Computed values

## ZrNi6Ge6 (space group P-31m), Al-on-Ge substitution (site 2 of 3), 1/18 substitution
GGA-PBEsol results
density of states within about 0.4 eV of the Fermi level: 0.641 states/eV per atom

## MgHfZrPd (space group P4mm)
BEEF-vdW results
density of states within about 0.4 eV of the Fermi level: 0.613 states/eV per atom

## FeIr3 (space group Pm-3m), Mg-on-Fe substitution, 1/8 substitution
SCAN+rVV10 results
density of states within about 0.4 eV of the Fermi level: 0.906 states/eV per atom
spin polarisation near the Fermi level: 28.82 %
largest spin moment on one atom: 3.168 μB

## BaSr2RhO5 (space group Immm), Bi-on-Rh substitution, 1/4 substitution
r²SCAN results
density of states within about 0.4 eV of the Fermi level: 0.301 states/eV per atom
spin polarisation near the Fermi level: -42.94 %
net spin moment of the cell: 2 μB
largest spin moment on one atom: 0.455 μB

## LaRuIn5 (space group P4/mmm), neutral In antisite on the Ru site, cell size N_atoms = 28
r²SCAN results
density of states within about 0.4 eV of the Fermi level: 0.406 states/eV per atom

## SrLaAg2Ge2 (space group P-3m1)
TM results
density of states within about 0.4 eV of the Fermi level: 0.634 states/eV per atom

## BaMgAu2Ga (space group I-4m2), Ag-on-Au substitution, 1/10 substitution
r²SCAN results
density of states within about 0.4 eV of the Fermi level: 0.512 states/eV per atom

## C15 NbCo2 (space group Fd-3m), Cr substituting for Co, 1 in 16
HISS results
density of states within about 0.4 eV of the Fermi level: 0.645 states/eV per atom